| Compound | Space group | Functional | Remark | Result | experiment |
|---|---|---|---|---|---|
| R-3 CaSnF6(01-12) on a Fd-3m CoCr2O4(111) substrate | - | r²SCAN+rVV10 | - | W_sep 0.744 J m-2; minimum interfacial distance 2.09 angstrom; interfacial dipole -1.74 eV | - |
| Fm-3m MgO(100)/Fm-3m BaO(100) heterostructure | - | r²SCAN+rVV10 with HSE06 band edges | - | valence-band edge of MgO above that of BaO -1.10 eV; conduction-band edge of MgO above that of BaO 2.37 eV | - |
| Cu3O6Sc | C2/m | r2SCAN | - | mean atomic volume 11.8 Å^3/atom | - |
| Fm-3m Co(100) on a Pm-3m LaMg(100) substrate | - | r²SCAN+rVV10 | - | W_sep 2.57 J m-2; minimum interfacial distance 2.65 angstrom; work function of Co minus that of LaMg 1.94 eV | - |
| Al5LaPt2 | Immm | r2SCAN | - | density 7.38 g/cm^3; formation energy ΔE_cp relative to the most competing phases 12 meV atom⁻¹; E_coh per atom 5.13 eV/atom; density of states at the Fermi energy 0.26 per eV per atom | - |
| Im-3m Li(100) on a Pm-3m LaB6(111) substrate | - | r²SCAN+rVV10 | - | W_sep 1.47 J m-2; minimum interfacial distance 2.13 angstrom; work function of Li minus that of LaB6 -0.930 eV | - |
| I-42m Cu2CdSnTe4(001) on a F-43m ZnTe(110) substrate, coincidence cell 2 | - | r²SCAN+rVV10 | - | W_sep 0.242 J m-2; minimum interfacial distance 2.71 angstrom; interfacial dipole 0.553 eV | - |
| Pbam Pb3O4(100)/P4mm BaTiO3(110) heterostructure | - | r²SCAN+rVV10 with HSE06 band edges | - | valence-band edge of Pb3O4 above that of BaTiO3 0.563 eV; conduction-band edge of Pb3O4 above that of BaTiO3 -0.979 eV | - |
| Fm-3m Cu(111) on I-42d CuGaSe2(101) | - | r²SCAN+rVV10 with HSE06 band edges | this method failed a lab check: a barrier's change between two metals on one substrate | n-type barrier height 0.611 eV; p-type barrier height 0.753 eV | Cu on CuGaSe2: Schottky barrier for holes = 0.6 eV (effective, ideality factor 3.0, I/V) |
| CaZnOS | P63mc | HSE06 with spin-orbit coupling where it matters, over all directions | - | electron band mass 0.29 m0 | - |
| film of Ba(110) on C-terminated Ti3AlC(111) (antiperovskite type) | - | r²SCAN+rVV10 | - | W_sep 2.02 J m-2; effective work of adhesion min(W_sep, 2γ_metal) 0.798 J m-2; Young contact angle θ_Y 0 deg; film–substrate separation 1.85 angstrom | - |
| Fm-3m Ni(100) on R-3m NaTmS2(10-14) | - | r²SCAN+rVV10 | this method failed a lab check: work of separation | W_sep 1.65 J m-2 | - |